Q: What does HSE give for the (021) surface of AgZn3GaS5 [P1] (ending in AgZn3GaS4 over S, from the bulk band edges)?
A: The CBM depth below vacuum is 3.65 eV.

Task: estimate the HSE result for the (100) surface of C8HN4O2Rb [P21/c] (ending in OH over RbCN2, from the bulk band edges).
Answer: IP 5.88 eV

Q: What does r²SCAN give for the (210) surface of BaBeF4 [Pnma] (ending in F over F and BaBeF)?
A: The offset of occupied surface levels above the VB edge is 0.72 eV, the unoccupied surface-state position below the conduction band edge is 0.19 eV and the isotropic part of the surface stress tensor (positive for tension) is 0.9 N/m.

Task: estimate the r²SCAN result for the (10-1) surface plane of LaZnB5O10 [P21/c] (O termination above B (out of BO2), 2 O (out of BO2) and O).
Answer: offset of occupied surface levels above the VB edge 0.89 eV, unoccupied surface-state position below the conduction band edge 0.33 eV and isotropic part of the surface stress tensor (positive for tension) 0.9 N/m